Simulation summary

rhombohedral Mg$_4$VO$_5$ (magnesium vanadium oxide) (R-3m, no. 166), temperature: 300 by r²SCAN+U (remark: without scattering by spins) => phonon thermal conductivity κ$_{ph}$ in the direction where it is highest, from the Boltzmann equation with r2SCAN+U at room temperature 30.98 W/(m·K), average κ$_L$ at room temperature without isotope scattering (r2SCAN+U, phonon BTE) 28.73 W/(m·K), lattice thermal conductivity along the a axis at room temperature from the Boltzmann transport equation with r2SCAN+U 30.98 W/(m·K), b-axis κ$_L$ at room temperature from the phonon BTE with r2SCAN+U 30.98 W/(m·K), κ$_{ph}$ ∥ c (300 K, BTE, r2SCAN with Hubbard U) 16.80 W/(m·K)
VO(AsO4) (C2), temperature: 300 by r²SCAN+U => phonon thermal conductivity κ$_{ph}$ in the direction where it is highest, from the Boltzmann equation with r2SCAN+U at room temperature 7.25 W/(m·K), average κ$_L$ at room temperature without isotope scattering (r2SCAN+U, phonon BTE) 5.42 W/(m·K), relative weight of four-phonon processes in the scattering of heat-conducting phonons at room temperature (r2SCAN+U Boltzmann transport) 9.7 %, phonon mean free path at 50% cumulative lattice thermal conductivity at room temperature (BTE, r2SCAN+U) 32.7 nm, lattice thermal conductivity along the a axis at room temperature from the Boltzmann transport equation with r2SCAN+U 6.97 W/(m·K), b-axis κ$_L$ at room temperature from the phonon BTE with r2SCAN+U 2.08 W/(m·K)